* a-InGaZnO4 cooled at a rate of 3 × 10¹² K/s, Zn atom (bonded to 4 O at 1.91 to 2.05 Å), melt-quench model no. 2, without defects: r²SCAN (remark: such values missed their lab check; a learned potential made the glass) QCC C_Q for Zn-67 -17.8 MHz, asymmetry parameter η of the electric field gradient tensor 0.49